| Formula | Case | Functional | Remark | Length of the newly formed Ga-Br bond in the product [angstrom] |
|---|---|---|---|---|
| amorphous InGaZnO4 with a surface OH concentration of 6.9 × 10¹⁴ cm⁻² | etch step *Ga + *OH + HBr(g) → *Ga-Br + H2O(g) (HBr turning OH into H2O, with its Br going to Ga), 1.16 nm² cell | r2SCAN+rVV10 | one patch of a glass that a learned potential made; the surface is metastable, as it has a lower form | 2.29 |